{"compound": "a-InGaZnO4", "system": "Ga atom (bonded to 5 O at 1.81 to 2.05 Å), quenched structure 3, no defects", "method": "LAK on r²SCAN geometries", "remark": "such values missed their lab check; a learned potential made the glass", "nuclear quadrupole coupling constant C_Q of ⁷¹Ga [MHz]": 17.9}